compound & symmetry & theory & formation energy [eV/atom] \\
\hline
Fe$_2$GaB$_2$ & Cmmm, #65 & MACE-MPA-0 (machine-learned potential) & -0.26 \\